Computed values

r2SCAN with half a core hole gives an O atom (neighbours Ga at 1.86 Å (which has 4 O), Ga at 1.87 Å (4 O), Ga at 1.92 Å (4 O); 2.07 Å from the defect) at an O vacancy (charge +2; the missing O was bonded to 3 Ga; nearest metals Ga at 2.1 Å, Ga at 2.2 Å, Ga at 3.0 Å, Ga at 3.1 Å and Ga at 3.3 Å) in am-Ga2O3 (remark: such values missed their lab check; a learned potential made the glass) an O K-edge NEXAFS onset shift referenced to the same atom without the defect of 0.48 eV and an O K-edge NEXAFS centroid shift referenced to the same atom without the defect of -0.24 eV.

PBE0-D3(BJ)/SMD//B3LYP-D4 predicts that the aqueous SiH(SiH3)F-H + OH⁻ reaction (Si-H cleavage, Si cluster model) (3 further explicit waters, etchant at 1 mol/L, associative path) (remark: this method missed its lab check; no saddle was found, so a constrained structure stands in for it) has a free energy of TS1 (Si–O formation with H transfer) relative to the isolated reactants at 25 °C of 30.0 kJ/mol and a ΔG(isolated reactants → transition state 2) for cleavage of the Si–H bond at 25 °C of 18.2 kJ/mol.